When Ta7Mo (Pmmm) is calculated with r2SCAN, the imaginary part of the interband dielectric function at 0.5 eV is 104, the imaginary part of the interband dielectric function at 0.75 eV is 58, the imaginary part of the interband dielectric function at 1 eV is 23, the imaginary part of the interband dielectric function at 1.25 eV is 13, the imaginary part of the interband dielectric function at 1.5 eV is 10 and the imaginary part of the interband dielectric function at 2 eV is 11. We ran r2SCAN on Ti₂Nb₄Mo₃ (P3̄m1, no. 164) and found that its imaginary part of the interband dielectric function at 3 eV is 19 and its imaginary part of the interband dielectric function at 5 eV is 17. We ran r2SCAN on SmNiGa (Pnma, no. 62) and found that its imaginary part of the interband dielectric function at 0.5 eV is 88, its imaginary part of the interband dielectric function at 0.75 eV is 62, its imaginary part of the interband dielectric function at 1 eV is 42, its imaginary part of the interband dielectric function at 1.25 eV is 22, its imaginary part of the interband dielectric function at 1.5 eV is 18 and its imaginary part of the interband dielectric function at 2 eV is 21. We ran r2SCAN+rVV10 on La₄SiPTe₂ (P2/m, no. 10) and found that its imaginary part of the interband dielectric function at 0.5 eV is 0.79, its imaginary part of the interband dielectric function at 0.75 eV is 0.54, its imaginary part of the interband dielectric function at 1 eV is 2.2, its imaginary part of the interband dielectric function at 1.25 eV is 6.6, its imaginary part of the interband dielectric function at 1.5 eV is 7.6 and its imaginary part of the interband dielectric function at 2 eV is 4.9. We ran r2SCAN on Mg₃Pd₂Ga₄ (C2/m, no. 12) and found that its imaginary part of the interband dielectric function at 0.5 eV is 62, its imaginary part of the interband dielectric function at 0.75 eV is 39, its imaginary part of the interband dielectric function at 1 eV is 31, its imaginary part of the interband dielectric function at 1.25 eV is 30, its imaginary part of the interband dielectric function at 1.5 eV is 26 and its imaginary part of the interband dielectric function at 2 eV is 23. We ran r2SCAN on Pd₅Ag₅Au₂ (C2/m, no. 12) and found that its imaginary part of the interband dielectric function at 3 eV is 10 and its imaginary part of the interband dielectric function at 5 eV is 4.6. When Sc₅Zr₃N₈ (R3̄m, no. 166) is calculated with r2SCAN, the imaginary part of the interband dielectric function at 3 eV is 2.9 and the imaginary part of the interband dielectric function at 5 eV is 5.6. We ran r2SCAN on YPtGe2 (Immm) and found that its imaginary part of the interband dielectric function at 0.5 eV is 32, its imaginary part of the interband dielectric function at 0.75 eV is 28, its imaginary part of the interband dielectric function at 1 eV is 20, its imaginary part of the interband dielectric function at 1.25 eV is 16, its imaginary part of the interband dielectric function at 1.5 eV is 19 and its imaginary part of the interband dielectric function at 2 eV is 19. We ran r2SCAN on Pd₈Ga₂P (C2/m, no. 12) and found that its imaginary part of the interband dielectric function at 0.5 eV is 77, its imaginary part of the interband dielectric function at 0.75 eV is 55, its imaginary part of the interband dielectric function at 1 eV is 33, its imaginary part of the interband dielectric function at 1.25 eV is 28, its imaginary part of the interband dielectric function at 1.5 eV is 24 and its imaginary part of the interband dielectric function at 2 eV is 19. We ran r2SCAN on HoCo₂B₂ (I4/mmm, no. 139) and found that its imaginary part of the interband dielectric function at 0.5 eV is 19, its imaginary part of the interband dielectric function at 0.75 eV is 20, its imaginary part of the interband dielectric function at 1 eV is 31, its imaginary part of the interband dielectric function at 1.25 eV is 24, its imaginary part of the interband dielectric function at 1.5 eV is 17 and its imaginary part of the interband dielectric function at 2 eV is 17. When Hf₃CBi₂ (Immm, no. 71) is calculated with r2SCAN+rVV10, the imaginary part of the interband dielectric function at 3 eV is 14 and the imaginary part of the interband dielectric function at 5 eV is 8.9. We ran r2SCAN on ScAgAuIn (F4̄3m, no. 216) and found that its imaginary part of the interband dielectric function at 0.5 eV is 11, its imaginary part of the interband dielectric function at 0.75 eV is 18, its imaginary part of the interband dielectric function at 1 eV is 17, its imaginary part of the interband dielectric function at 1.25 eV is 35, its imaginary part of the interband dielectric function at 1.5 eV is 29 and its imaginary part of the interband dielectric function at 2 eV is 17. We ran r2SCAN on BaPd₂Zn₂ (I4/mmm, no. 139) and found that its imaginary part of the interband dielectric function at 0.5 eV is 55, its imaginary part of the interband dielectric function at 0.75 eV is 64, its imaginary part of the interband dielectric function at 1 eV is 45, its imaginary part of the interband dielectric function at 1.25 eV is 22, its imaginary part of the interband dielectric function at 1.5 eV is 14 and its imaginary part of the interband dielectric function at 2 eV is 12. We ran r2SCAN on ThPb₃ (Pm3̄m, no. 221) and found that its imaginary part of the interband dielectric function at 0.5 eV is 86, its imaginary part of the interband dielectric function at 0.75 eV is 33, its imaginary part of the interband dielectric function at 1 eV is 17, its imaginary part of the interband dielectric function at 1.25 eV is 18, its imaginary part of the interband dielectric function at 1.5 eV is 21 and its imaginary part of the interband dielectric function at 2 eV is 27. We ran r2SCAN+rVV10 on Ni3PtSe8 (R-3m) and found that its imaginary part of the interband dielectric function at 3 eV is 10 and its imaginary part of the interband dielectric function at 5 eV is 4.4. We ran r2SCAN on FeCo₄ (C2/m, no. 12) and found that its imaginary part of the interband dielectric function at 0.5 eV is 59, its imaginary part of the interband dielectric function at 0.75 eV is 24, its imaginary part of the interband dielectric function at 1 eV is 15, its imaginary part of the interband dielectric function at 1.25 eV is 9.7, its imaginary part of the interband dielectric function at 1.5 eV is 9.3 and its imaginary part of the interband dielectric function at 2 eV is 14.